First-principles data

## monoclinic UAu<sub>2</sub>Rb<sub>2</sub>Te<sub>4</sub> (C2/m)
r2SCAN+rVV10 results
band centre from the Fermi level (filled shells, U 5f): -0.77 eV
electrons per atom (filled shells, Te 5s): 1.8
band centre from the Fermi level (filled shells, Te 5s): -11.13 eV
electrons per atom (filled shells, Te 5p): 4.6
band centre from the Fermi level (filled shells, Te 5p): -2.45 eV